Calculations on the Cl-decorated V_As near the interface between Al2O3 and cation-terminated In0.5Ga0.5As(001) (2.0 Å into the In0.5Ga0.5As from interface 1, the upper cation-terminated (001) face of In0.5Ga0.5As against Al2O3) with HSE06 (remark: one site in one model; includes a wider rearrangement of the stack; not checked against measurements) yield an Eb(Cl) at constant q = +1 (vs. free Cl atom, Eb > 0 means bound) of 2.68 eV, an Eb(Cl) at constant q = 0 (vs. free Cl atom, Eb > 0 means bound) of 3.05 eV, an energy cost of removing the bound Cl as a free atom with the Fermi energy at the valence band edge Ev of In0.5Ga0.5As of 3.56 eV, a Cl binding energy Eb (free-atom reference, positive if bound, EF at In0.5Ga0.5As midgap) of 3.30 eV and an energy gain on capture of a neutral Cl atom from vacuum (Fermi level at the In0.5Ga0.5As conduction-band minimum, positive if exothermic) of 3.04 eV.
Calculations on an N vacancy with added Cl near the interface of SiO2 on GaN(1-100) (0.5 Å into the GaN from interface 1) with HSE06 (remark: one site in one model; includes a wider rearrangement of the stack; the carrier is trapped on other atoms nearby; its depth differs with its charge; not checked against measurements) yield an Eb(Cl) at constant q = 0 (vs. free Cl atom, Eb > 0 means bound) of 2.87 eV.